DFT results

[HSEsol] NbRhGe (niobium rhodium germanide) in F-43m, cubic: theoretical minimum vertical gap between the valence and conduction bands = 1.68 eV, crystallographic density D_x = 8.80 g/cm^3, formation energy with respect to competing phases = 46 meV per atom